DFT results

| crystal | symmetry | case | functional | remark | result |
|---|---|---|---|---|---|
| Ga2Ni2Sr | P4/nmm | - | SevenNet-l3i5 (machine-learned potential) | - | lowest zone-centre optic mode frequency (negative when imaginary) 44.90 cm^-1 |
| As2PtY2 | - | (11-20)-cut slab, thickness t ≈ 8 Å (ordered-cell indices), Ag substitution at the outermost Pt sites | DFT-PBEsol | - | mean nearest-neighbour (NN) spacing 2.684 Å; thickness t measured between outermost atomic centres 6.911 Å; substituent–host NN distance in the slab 2.578 Å |
| Ir2Nb(001) surface | I4_1/amd | 6.0 Å thick film | DFT (r2SCAN) | - | calculated band gap 0.00 eV |
| CuH6IrK2(11-20) surface | P-3m1 | 8.4 Å thick film | hybrid DFT (HSE06) | - | surface energy per unit area 0.34 J m⁻² |
| PtS4Se3Y8 | R-3m | H_i×, 32-atom supercell | DFT-PBEsol | - | average DOS within approximately ±0.4 eV of the Fermi level 0.424 states/eV per atom |
| Al5NP4 | I-4 | - | r2SCAN+D4 | doubtful: it includes the strain energy of another functional's geometry | heat of formation -0.84 eV per atom |
| Ga2InNi2 | - | (10-10)-cut slab, approximately 11 Å thick, indexed in the unit cell of the ordered structure | MVS | - | calculated band gap 0.00 eV |
| Ir3Y5 | P6_3/mcm | Lu_Y (14-fold site), 1 in every 20 substituted | BEEF-vdW | doubtful: it includes the strain energy of another functional's geometry | ΔE_sub -0.14 eV |